W in place of one Al atom in the top plane of the Al-terminated RuAl(100) surface by r2SCAN+rVV10 on rescaled rev-vdW-DF2 geometries (remark: the same calculation in rev-vdW-DF2 missed its lab check on pure metals) → formation energy of substitutional W on the Al site (referenced to the elemental solids) 2.64 eV, energy change on moving the impurity to this site from an equivalent site 5.8 Å below the surface 2.38 eV
W in place of one Ni atom 1.7 Å below the Ni/Si-terminated NiSi(111) surface, axes b < a < c by BEEF-vdW on rescaled rev-vdW-DF2 geometries (remark: the same calculation in rev-vdW-DF2 missed its lab check on pure metals) → energy to replace one nickel atom with tungsten, using solid tungsten and ferromagnetic solid nickel as reservoirs 1.75 eV, energy change on moving the impurity to this site from an equivalent site 4.0 Å below the surface -0.05 eV
antisite Si (Mo site, 0.6 Å deep) in Si-terminated Mo3Si(110) by r2SCAN+rVV10 on rescaled rev-vdW-DF2 geometries (remark: the same calculation in rev-vdW-DF2 missed its lab check on pure metals) → formation energy of substitutional Si on the Mo site (referenced to the elemental solids) 1.07 eV, energy change on moving the impurity to this site from an equivalent site 4.1 Å below the surface -0.09 eV
tin in place of an tantalum atom in amorphous Ta4N5, averaged over sites by r2SCAN (remark: not checked against measurements; a learned potential made the glass) → E_sub with μ_Sn and μ_Ta set to the bulk elements 3.30 eV
NiAl(110) slab with one O atom substituted at the Al site 4.2 Å below its Al/Ni-terminated surface, oxygen relaxes away from the ideal site by RPBE on rescaled rev-vdW-DF2 geometries (remark: the same calculation in rev-vdW-DF2 missed its lab check on pure metals) → reaction energy for substituting O for Al, consuming H2O(g) and releasing H2(g) and Al(s) 3.81 eV
substitutional Mg at a site 3.8 Å below the Ir(100) surface by r2SCAN+rVV10 on rescaled rev-vdW-DF2 geometries (remark: the same calculation in rev-vdW-DF2 missed its lab check on pure metals; the real surface reconstructs, unlike this one) → formation energy of substitutional Mg on the Ir site (referenced to the elemental solids) -0.68 eV
RhAl(110) slab with one O atom substituted at the Al site 2.2 Å below its Al/Rh-terminated surface, oxygen relaxes away from the ideal site by RPBE on rescaled rev-vdW-DF2 geometries (remark: the same calculation in rev-vdW-DF2 missed its lab check on pure metals; metastable, as the impurity lies over 1 eV lower away from the site) → reaction energy for substituting O for Al, consuming H2O(g) and releasing H2(g) and Al(s) 5.83 eV, energy change on moving the impurity to this site from an equivalent site 4.3 Å below the surface 0.32 eV
single N-for-Pt substitution in the uppermost atomic plane of Pt(111), nitrogen relaxes away from the ideal site by BEEF-vdW on rescaled rev-vdW-DF2 geometries (remark: the same calculation in rev-vdW-DF2 missed its lab check on pure metals; metastable, as a structure with a displaced host atom lies lower) → energy change on replacing one platinum atom with nitrogen drawn from gaseous NH3 less 3/2 H2, the removed atom going to solid platinum 2.36 eV, energy change on moving the impurity to this site from an equivalent site 4.6 Å below the surface -0.93 eV
In in place of one Ni atom 4.0 Å below the ferromagnetic Ni(111) surface by RPBE on rescaled rev-vdW-DF2 geometries (remark: the same calculation in rev-vdW-DF2 missed its lab check on pure metals) → In-for-Ni substitutional energy with μ(In) = E(InH3, gas) − (3/2)E(H2, gas) and μ(Ni) = E(FM bulk Ni) per atom -1.28 eV
substitutional C at the Sc site 4.9 Å below the Al/Sc-terminated Al3Sc(111) surface, carbon relaxes away from the ideal site by RPBE on rescaled rev-vdW-DF2 geometries (remark: the same calculation in rev-vdW-DF2 missed its lab check on pure metals) → E_sub (C from CH4(g) − 2 H2(g), Sc to Sc(s)) 4.83 eV
substitutional S at a lattice site 3.9 Å below the stepped Ru(10-15) surface by r2SCAN+rVV10 on rescaled rev-vdW-DF2 geometries (remark: the same calculation in rev-vdW-DF2 missed its lab check on pure metals) → reaction energy for substituting S for Ru, consuming H2S(g) and releasing H2(g) and Ru(s) 1.96 eV
substitutional F at the Ti site 1.1 Å below the Si/Ti-terminated Ti5Si3(0001) surface, fluorine relaxes away from the ideal site by BEEF-vdW on rescaled rev-vdW-DF2 geometries (remark: the same calculation in rev-vdW-DF2 missed its lab check on pure metals; a whole plane shifted sideways, so it may depend on the slab's size; metastable, as the impurity lies over 1 eV lower away from the site) → energy to replace one titanium atom with fluorine, referred to gaseous HF less half a molecule of H2 and to solid titanium 1.44 eV, energy change on moving the impurity to this site from an equivalent site 3.8 Å below the surface -2.20 eV